hafnium carbide (space group Fm-3m), Cl at a vacancy trap on the Hf sublattice by r2SCAN+rVV10 on rescaled r2SCAN geometries (remark: not checked against measurements; the lone vacancy reconstructs, with host C displaced off the lattice sites) => log10 of the vacancy concentration per host atom required to trap 50% of the Cl at 100 °C -87.8, log10 of the vacancy concentration per host atom required to trap 50% of the Cl at 400 °C -48.2, log10 of the vacancy concentration per host atom required to trap 50% of the Cl at 800 °C -29.8
titanium carbide (space group Fm-3m), Cl at a vacancy trap on the C sublattice by r2SCAN+rVV10 on rescaled r2SCAN geometries (remark: not checked against measurements; the lowest interstitial has a host atom off its site, which may take a high barrier to reach) => log10 of the vacancy concentration per host atom required to trap 50% of the Cl at 100 °C -56.8, log10 of the vacancy concentration per host atom required to trap 50% of the Cl at 400 °C -30.9, log10 of the vacancy concentration per host atom required to trap 50% of the Cl at 800 °C -18.9